Calculated properties

Within r2SCAN+D3(BJ)-ATM, Cu substituting for Zn (site 1 of 2) in Zn3V2O8 [Cmce] (1 in 6) is found to have a net μ_spin per cell of 1 μ_B and a max. atomic spin moment ms of 0.679 μ_B.